DFT results

Formula  Symmetry  Case  Theory  E(ε) − E(0) [meV atom⁻¹]  Average of the two in-plane principal stresses (tension taken as positive) [GPa]
tantalum diarsenide (TaAs2)  C2/m, no. 12  (010) biaxial strain, ε = +0.8%  DFT-PBEsol  2.281  2.624